Calculated properties

Q: What does PET-OMAD-S (machine-learned potential) give for Ag2Pt3Ti (Cmmm)?
A: The average volume per atom is 15.4 A^3/atom.

Q: What does BEEF-vdW give for IrNi3Cu4 (Cmm2)?
A: The average volume per atom is 12.2 A^3/atom.

Q: What does DFT (PBEsol) give for Ni2Co3Mn3 (Immm) (+2% isotropic strain within the (100) plane)?
A: The average volume per atom is 11.0 A^3/atom.

Task: estimate the optB88-vdW result for HgCd5O6 (C2/m) (-0.8% isotropic strain within the (001) plane).
Answer: average volume per atom 13.4 A^3/atom